Simulation summary

nitrided SiO2 film on the polar 4H-SiC surfaces, Si atom (bonded to 3 C at 1.89 to 1.90 Å and 1 Si at 2.45 Å; 1.5 Å from the defect's centre; 0.7 Å into the 4H-SiC from the interface at the Si face (0001) of 4H-SiC) at an O vacancy (charge 0; 0.9 Å into the amorphous SiO2 from the interface at the Si face (0001) of 4H-SiC) in a stack by HSE06 ΔSCF (remark: atoms' shifts narrowly missed their lab check; one small model of the interface; the frozen core made Si's shifts 12% too large in test molecules) -> Si 2p core-level shift relative to the mean binding energy inside defect-free 4H-SiC -0.23 eV
(11-25) twin grain boundary in WC-structure MoP by GGA-PBEsol (remark: not checked against measurements) -> grain boundary energy 2.112 J/m2
hydroxylated m-ZrO2(-111) surface (4.5 bridging OH/nm²), inhibitor layer of aniline (bound by aniline + OH* → C6H6N* + H2O), supercell area of 1.33 nm² by r²SCAN+rVV10 (remark: this method missed its lab check on layers' densities and losses) -> ΔE_rxn per added molecule, 0 → 0.8 nm⁻² 0.06 eV, ΔE_rxn per added molecule, 0.8 → 1.5 nm⁻² -0.02 eV, ΔE_rxn per added molecule, 1.5 → 2.3 nm⁻² -0.01 eV, ΔE_rxn per added molecule, 2.3 → 3 nm⁻² 0.58 eV
surface reaction CH3CH_ads → CH3C_ads + H_ads on TiN(100), N/Ti termination by RPBE//rev-vdW-DF2 -> energy barrier for the surface reaction from the adsorbed initial state 1.03 eV
wurtzite AlN with Lu on 50% of the cation sites, stress-free, one quasi-random Al24Lu24N48 cell by GGA-PBEsol (remark: the same calculation in r2SCAN+rVV10 missed its lab check) -> thickness-mode electromechanical coupling coefficient kt² 28.5 %
dissociative attachment process e + ZrI3 → I⁻ + ZrI2 in the gas phase by PBE0-D3(BJ)//ωB97X-D3(BJ) (remark: not checked against measurements) -> thermochemical threshold at 0 K 0.75 eV
low-density amorphous InGaZnO4 (5.53 g/cm³), H atom (neighbours Ga at 1.59 Å (which has 3 O), Zn at 1.93 Å (2 O); nearest O at 2.77 and 2.80 Å) at an O vacancy holding one H (charge -1; as H on metal; the missing O was bonded to 1 Ga and 2 Zn; nearest metals Ga at 1.8 Å, Zn at 2.1 Å, Zn at 2.6 Å, In at 2.9 Å and Ga at 3.1 Å) by LAK on r²SCAN geometries (remark: such values missed their lab check, which had only other elements; a learned potential made the glass; the structure isn't a minimum in HSE06; it may ionize in a larger cell; metals trap two of the electrons, and in HSE06 such forms are almost never as stable as charge +1; includes a lasting rearrangement of the glass) -> quadrupolar coupling C_Q(²H) 0.070 MHz, electric field gradient asymmetry parameter 0.27
D022 HfGa3 (I4/mmm), r2SCAN structure by LAK -> specific Sharvin conductance, (001) plane 0.463 ×10¹⁵ S/m², specific Sharvin conductance, (100) plane 0.526 ×10¹⁵ S/m², specific Sharvin conductance, (110) plane 0.481 ×10¹⁵ S/m², specific Sharvin conductance, (101) plane 0.524 ×10¹⁵ S/m², specific Sharvin conductance, (111) plane 0.484 ×10¹⁵ S/m²
amorphous Al2O3 with 7.2 OH per nm², reaction O-H* + SiCl4 → O-SiCl3* + HCl, 1.11 nm² cell, gas at 10 Pa by transition-state theory on optB88-vdW//r²SCAN+rVV10 (remark: not checked against measurements; one patch of a glass that a learned potential made; other bonds change too; the slab has a lower form) -> Arrhenius-form activation energy for release of the gaseous product from the surface at 250 °C 0.41 eV, log10(k_des/s⁻¹) of the gaseous product at 250 °C 11.1
(0001)-oriented WZ Al0.67Sc0.33N between two shorted SrRuO3(001) electrodes terminated by RuO2 planes, 8 cation planes thick, ordered alloy with zigzag chains of the rarer cation, cubic perovskite SrRuO3 strained to fit the film, single domain, at the interface that the polarization points away from by r²SCAN+rVV10 (remark: not checked against measurements; the electrode is strained by up to 6.2%; an electrode reconstructed; an interface reacted) -> density of atomic contacts across the interface between film-side Sc and electrode-side O 8.4 per nm², minimum distance between Sc in the film and O in the electrode 2.07 Å, average Sc(film)–O(electrode) contact distance 2.17 Å, density of atomic contacts across the interface between film-side Sc and electrode-side Ru 7.2 per nm², minimum distance between Sc in the film and Ru in the electrode 2.70 Å, average Sc(film)–Ru(electrode) contact distance 3.07 Å
amorphous In-Ga-Zn oxide (In:Ga:Zn = 2:3:1), nearest metal to an H on metal at an O vacancy holding one H (charge -1; with two electrons trapped on metals) by LAK on r²SCAN geometries (remark: such values missed their lab check; a learned potential made the glass; most sites may ionize in a larger cell; some sites include a lasting rearrangement of the glass; most sites are probably less stable than at charge +1) -> mean absolute ⁷¹Ga NQCC (C_Q) across 6 sites where that atom is Ga 20.8 MHz, absolute ⁷¹Ga C_Q (lowest of 6 sites where that metal is Ga) 14.3 MHz, ⁷¹Ga QCC magnitude (C_Q), max. of 6 sites where the metal is Ga 37.7 MHz, site-to-site variation (1σ) in the magnitude of the ⁷¹Ga nuclear quadrupole coupling constant C_Q among 6 gallium sites 9.0 MHz
H⁺ bound to O at the 180° (110) domain wall in orthorhombic Pca2_1 HfO2, with the tetragonal pattern reversed and the polar layers in register, charge +1, defect at (0.25, 0.75, 0.25) of the non-polar parent's cell, 3-fold O site, one defect per 73 Å² of wall, wall moving with oxygen crossing the cation plane by r²SCAN on r²SCAN+rVV10 geometries (remark: not checked against measurements; depends on the cell's width) -> intrinsic domain-wall motion barrier (no defect) for the same wall area 0.283 eV
gaseous MoH2F4, name: tetrafluorodihydridomolybdenum by ωB97X-D3(BJ) -> ∠H–Mo–H 59 degrees
GaN, F_{N}–V_{Ga} complex, spin-polarized, total moment 1 μB at charge state 0 and 0 μB at charge state -1 by DD-r²SCAN -> (0/-1) acceptor level above the valence band 1.82 eV, (0/-1) acceptor level below the conduction band 1.87 eV
fluorite CaF2, La_{Ca} center by HSE06 (remark: this charge state isn't settled) -> nearest-neighbor La-F distance (charge state 0) 2.41 Å, displacement of La from the lattice site in charge state 0 0.16 Å, nearest-neighbor La-F distance (charge state -1) 2.39 Å, displacement of La from the lattice site in charge state -1 0.20 Å, nearest-neighbor La-F distance (charge state -2) 2.39 Å, displacement of La from the lattice site in charge state -2 0.25 Å
NiCp(NO) adsorbed on Ni(111) by detailed balance with unit sticking on rev-vdW-DF2 (remark: this method missed its lab check on binding energies) -> common logarithm of the desorption rate coefficient k_des in s⁻¹ at 200 °C -5.4, common logarithm of the desorption rate coefficient k_des in s⁻¹ at 300 °C -1.5, common logarithm of the desorption rate coefficient k_des in s⁻¹ at 400 °C 1.2